Calculated properties

[SCAN] InGaBAlP₄ in Pm (remark: doubtful: it includes the strain energy of another functional's geometry): energy of mixing from InGa2AlP4 and InB2AlP4 in the Amm2 structure = 22.88 meV/atom